Computed values

Nb2CrMn (P4/mmm), neutral Cr vacancy (V_Cr), 32-atom cell; BLYP; average DOS within approximately ±0.4 eV of the Fermi level 0.823 states/eV per atom